[B3LYP-D4/C-PCM] first intermediate in the aqueous cleavage of the Si-O bond of Si(OH)3-OB(OH)3⁻ (a cluster model of borosilicate glass) by HF2⁻ with NH4⁺, 3 further explicit waters, etchant at 1 mol/L, its parts already together, associative path; at this point: adduct: Si-O distance (bond to the leaving group) = 1.643 Å, Si-F distance (new bond) = 1.805 Å, angle between the new bond and the bond to the leaving group = 88 degrees
[RPBE//rev-vdW-DF2] the reaction AlH(CH3)2* → AlH(CH3)* + CH3* on Al/Sc-terminated Al3Sc(111) precovered with 4.3 N(CH3)2 per nm², 1.16 nm² cell (remark: the barrier may be far too high, as the path may not begin at the reactant's lowest pose; the surface itself rearranges; it binds differently on the clean surface): energy of the transition state less that on the clean surface, both relative to the gas = 1.86 eV
[r²SCAN] nickel monoaluminide (Pm3̄m), defect pair of copper and off-center oxygen, each replacing one nickel atom,, CsCl-type lattice, 108-site supercell, 4.39 Å apart on sites 4.96 Å apart, with 1 host neighbour(s) in common, O next to 4 Al and 1 Ni: change in the relaxation volume on pairing = 0.1 Å³, largest displacement of a host atom = 0.29 Å, Bader charge of Cu = -1.39 e, shortest Cu-Al distance = 2.49 Å, displacement of Cu off the lattice site = 0.03 Å, Bader charge of O = -1.72 e
[transition-state theory with Eckart tunneling on r²SCAN-D4//ωB97X-D3(BJ)] the gas-phase protolysis MoO2Cl2 + PH3 → MoO2(PH2)Cl + HCl (remark: the same calculation in ωB97M-V missed its lab check on rates): log10 of the rate constant in cm³ molecule⁻¹ s⁻¹ (100 °C, high-pressure limit) = -28.7, log10 of the rate constant in cm³ molecule⁻¹ s⁻¹ (200 °C, high-pressure limit) = -25.4, log10 of the rate constant in cm³ molecule⁻¹ s⁻¹ (300 °C, high-pressure limit) = -23.2, log10 of the rate constant in cm³ molecule⁻¹ s⁻¹ (400 °C, high-pressure limit) = -21.6